{"compound": "NbCo₂Te₃", "space_group": "P2₁/m", "system": "two-dimensional crystal, 1 ML", "method": "r2SCAN+rVV10", "formation energy [eV per atom]": -0.2}
{"compound": "RuIr₃", "space_group": "P4/mmm", "system": "Ir-site Cu (Cu(Ir)) (next to 8 Ir and 4 Ru), site fraction 1/24", "method": "r2SCAN+rVV10", "substitution energy [eV]": 0.7}
{"compound": "Sn₃Ge₃Se₅Te", "space_group": "P3m1", "system": "neutral Ge on the Sn site (Ge(Sn)) (site 2 of 3), relative to the pure elements, supercell of 36 atoms", "method": "BLYP", "remark": "doubtful: it includes the strain energy of another functional's geometry", "formation energy [eV]": -0.1}
{"compound": "V₂GaC", "space_group": "R3m", "method": "WC", "density of states within about 0.4 eV of the Fermi level [states/eV per atom]": 0.534}